Computed values

Compound; Space group; Theory; Result
Au4Bi; Imma; r²SCAN; "absorptive part of the interband relative permittivity at 3 eV 13; absorptive part of the interband relative permittivity at 5 eV 5.7"
ordered Hf1.5Ti0.5Zn; P4mm; r²SCAN; "absorptive part of the interband relative permittivity at 3 eV 16; absorptive part of the interband relative permittivity at 5 eV 8.2"
PtAu5Zn8; I-4; r²SCAN; "absorptive part of the interband relative permittivity at 3 eV 5.7; absorptive part of the interband relative permittivity at 5 eV 4.7"
Sc2MnCo2; Immm; r²SCAN; "absorptive part of the interband relative permittivity at 3 eV 16; absorptive part of the interband relative permittivity at 5 eV 6.7"
ordered HfGa1.5Al1.5; Pmmm; r²SCAN; "absorptive part of the interband relative permittivity at 0.5 eV 82; absorptive part of the interband relative permittivity at 0.75 eV 55; absorptive part of the interband relative permittivity at 1 eV 34; absorptive part of the interband relative permittivity at 1.25 eV 23; absorptive part of the interband relative permittivity at 1.5 eV 17; absorptive part of the interband relative permittivity at 2 eV 13"
BaSrFe2O6; P4/mmm; r2SCAN+U; "absorptive part of the interband relative permittivity at 3 eV 8.9; absorptive part of the interband relative permittivity at 5 eV 0.73"
HfGa2Al; I4/mmm; r²SCAN; "absorptive part of the interband relative permittivity at 3 eV 32; absorptive part of the interband relative permittivity at 5 eV 13"
MgPt4; I4/m; r²SCAN; "absorptive part of the interband relative permittivity at 3 eV 14; absorptive part of the interband relative permittivity at 5 eV 5.2"